First-principles data

r2SCAN run on ZnH4C4O4 (space group No. 5) finished: average net Bader charge per Zn atom = 1.40 e, average net Bader charge per H atom = 0.07 e, average net Bader charge per C atom = 0.85 e, average net Bader charge per O atom = -1.27 e
r2SCAN run on HfMoCo4 (space group No. 216) finished: computed band gap including spin-orbit coupling = 0.00 eV
r2SCAN run on Ca2IrPd3Sb4 (space group P-4m2) finished: L* = 72, CIELAB red-green coordinate a* = 12, CIELAB yellow-blue coordinate b* = 11, metric chroma C*_ab = 16
r2SCAN run on Ba2CoPdN (space group No. 123) finished: V_zz at the Ba nucleus = -21.9 ×10²¹ V/m², η_Q(Ba) = 0.95, abs(C_Q) for Ba = 125 MHz, frequency of the uppermost Ba NQR line = 71.3 MHz, V_zz at the Co nucleus = -1.79 ×10²¹ V/m², η_Q(Co) = 0.00
r2SCAN run on Nb12PtZn3 (space group Pmmm) finished: plasma energy = 3.16 eV, root mean square (RMS) electron velocity on the Fermi surface = 2.67 ×10⁵ m/s, electrical resistivity times electron MFP = 14.7 ×10⁻¹⁶ Ω m², ω_p,min = 2.55 eV, largest principal plasma frequency = 3.65 eV, ρλ product along the best axis = 11.2 ×10⁻¹⁶ Ω m²
r2SCAN run on Mg2InSn3 (space group No. 123) finished: average net Bader charge per Mg atom = 1.46 e, average net Bader charge per In atom = 0.17 e, average net Bader charge per Sn atom = -1.03 e
HSE06 run on Ba2PuO3 (space group No. 36) finished: computed smallest valence-to-conduction band separation at the same k-point = 1.21 eV
r2SCAN+rVV10 run on SnO2Se2Cl8 (space group No. 15) finished: atomic volume = 26 Å^3/atom